MgSnO₂ [Pmm2] (in the unit cell of CdSnO₂) was studied in PBE+D3(BJ), where its mean nearest-neighbour (NN) spacing equals 2.083 Å and its average Mg-site bond length (4 nearest neighbors) equals 2.030 Å.
Cd₂TeSe [P4̄m2] (biaxial ε_∥ = -2.4%, (110) plane) was studied in PET-OMat-S (machine-learned potential), where its cell volume per atom equals 32 Å3/atom.
Within PBE+U, spinel CdCr2O4 [Fd-3m] (no spin) is found to have a calculated energy band gap of 0.0 eV.
Within PBEsol, TiGeO₄ [Cmmm] (in the unit cell of ZrGeO₄) (remark: without LO-TO splitting) is found to have a top zone-centre optical mode of 671 cm⁻¹.
Within PBE, GaAl4PAs4 [R3m] is found to have a polycrystalline transverse sound velocity of 3.362 km/s and a Θ_D (elastic) of 390.8 K.
Within vdW-DF-cx, diamond (carbon) (biaxial ε_∥ = +3.6%, (001) plane) is found to have an E(ε) − E(0) of 47.77 meV atom⁻¹ and a mean in-plane normal stress in the tension-positive convention of 36.24 GPa.
Within PBEsol, SnSiO₄ [P2₁] (uniaxially strained by +1.5% along [001]) is found to have an effective mass of electrons of 0.60 m₀.
Within LDA, CeCu₂SiGe [I4mm] is found to have a largest local magnetic moment (spin contribution) of 0.389 μB.
Within PBEsol, ilmenite NaBiO3 [R-3] is found to have an effective mass of electrons of 0.35 m₀.
marcasite-type FeSe2 [Pnnm] was studied in PBEsol, where its effective mass of electrons equals 1.26 m₀.
CrMnSb₂O₆ [R3] was studied in r2SCAN, where its net spin moment equals 0.7 μB per atom.
Within PBE+D3(BJ), Pb₉TiO₁₁ [P4] is found to have a cell volume per atom of 18 Å3/atom.